{"formula": "Nb2Ba2O7", "sg": "Cmc21", "case": "barium monovacancy, at (0, 0.05, 0), Wyckoff 4a", "xc": "r²SCAN with HSE06 band edges", "number of unpaired electrons per defect of charge +2": 0.00, "number of unpaired electrons per defect of charge +1": 1, "number of unpaired electrons per defect of charge 0": 0.00, "number of unpaired electrons per defect of charge -2": 0.00}
{"formula": "SnHgAg2Te3S", "sg": "Cm", "case": "tin-site iron", "xc": "r²SCAN+rVV10 with HSE06 band edges", "remark": "further charges may be stable", "number of unpaired electrons per defect of charge 0": 4, "number of unpaired electrons per defect of charge -1": 5}